At the DFT-PBEsol level, TiSi₄C₅ (R3m) (-1% [1-100] uniaxial strain) shows a volume of 10.8 Å³/atom.